crystal  space group  case  method  remark  result  experiment
rh-In2O3  -  -  r2SCAN  -  formation energy -1.8 eV per atom  formation enthalpy -925.92 kJ/mol (α, 298 K)
In2B25P27  R3m  far pair  GFN1-xTB (tight binding)  -  interaction energy of the pair (negative for attraction) -1.071 eV  -
Ca-Cu compound CaCu12  C2/m  neutral Cu vacancy defect (site 3 of 3), 26-atom cell, Ca-rich  SOGGA  doubtful: it includes the strain energy of another functional's geometry  formation energy 1.2 eV  -
TlCl3 (thallium chloride)  C2/m  -  LDA  doubtful: it includes the strain energy of another functional's geometry  formation energy -0.9 eV per atom  formation enthalpy -0.816 eV/atom (YCl3 type)
Mg2ZnCdS4 (magnesium zinc cadmium sulfide)  Cm  -  HSE06  -  theoretical band gap 3.3 eV  -
In8MgSe7 (indium magnesium selenide)  P3m1  far pair  r2SCAN+rVV10  doubtful  interaction energy of the pair (negative for attraction) -1.284 eV  -
Sc-Rh-Pt-Sn compound ScRhPtSn  I-4m2  -  mBEEF  -  density of states within about 0.2 eV of the Fermi level 0.319 states/eV per atom; mean Fermi velocity 3.429 10⁵ m/s  -
Ru2Ni3Al2Si3 (ruthenium nickel aluminum silicide)  Amm2  -  r2SCAN  -  mean distance from Si to its 14 nearest neighbours 2.646 Å  -
Tl2HgSnTe4  I-42m  (100) surface, 8.4 Å film  HISS+SOC  doubtful: it includes the strain energy of another functional's geometry  surface energy 0.1 J/m²  -
Sc-Zn-In compound Sc3Zn2In  P4/mmm  Ti on the Sc site (8-fold site), 1 in 12  HSE06  -  substitution energy 0.4 eV  -
Ca-Pt-Zn compound Ca3Pt4Zn7  P-1  Cd on the Ca site (18-fold site), 1 in 6  PBEsol  -  density of states within about 0.4 eV of the Fermi level 0.382 states/eV per atom  -
CdMgZn4O6  Cm  -  MACE-MPA-0+D3(BJ) (machine-learned potential)  -  volume 13 Å³ per atom  -
Ca-Rh-Bi compound CaRhBi2  P4/nmm  (100) facet, 9.0 Å film  rev-vdW-DF2  -  work function 3.8 eV  -
BeZnSeTe  P3m1  -  PBEsol  -  static dielectric constant 9  -
Zr2Zn3  P4/mbm  neutral Zr interstitial, 30-atom cell  HSE06  -  density of states within about 0.4 eV of the Fermi level 0.500 states/eV per atom  -
Sr-Mg-Ag compound SrMgAg  -  (100) thin film, about 8 Å thick (on the ordered crystal's own axes), with Pt for the outermost Ag  HSE06  doubtful  density of states within about 0.2 eV of the Fermi level 0.443 states/eV per atom  -